Computed values

ZnTe in P63mc was studied in DFT (PBEsol) (remark: doubtful), where its direction-averaged optical dielectric constant equals 9.007 and its isotropically averaged refractive index n(λ → ∞) equals 3.001. In the lab, ZnTe (F-43m) shows an electronic permittivity of 7.28 (300 K). In the lab, ZnTe (zincblende, F-43m) shows a refractive index of 2.7 (300 K).

TaTi3N in Pm-3m, No. 221 was studied in DFT-LDA, where its lowest zone-center optical phonon frequency (negative if imaginary) equals 186.2 cm-1.

SnCuAu2Sr in I-4m2, No. 119 was studied in hybrid DFT (HSE06), where its DOS near E_F (about ±0.2 eV) equals 0.329 states/eV per atom.

Within DFT-LDA, Ag2CdSnS2Se2 in Fmm2 is found to have a computed energy band gap of 0.0 eV.

CeHCl2 in P63/mmc, No. 194 was studied in DFT-LDA, where its DOS near E_F (about ±0.2 eV) equals 2.007 states/eV per atom, its spin polarisation near the Fermi level equals 99.93 % and its largest on-site spin moment equals 0.952 μB.

Within rVV10, VSn3S5Se3 in Pm is found to have a magnetization M of 0.0 μ_B/atom.

Al2ZnMgSr in Imm2, No. 44 was studied in DFT (r2SCAN), where its formation energy equals -0.2 eV per atom.

Al3InPSb3 in R3m, No. 160 was studied in MS0, where its mean atomic volume equals 29 Å³/atom.